Simulation summary

1. trigonal InBAlN$_3$ (P3m1, #156): BLYP conduction-band effective mass 0.29 m_e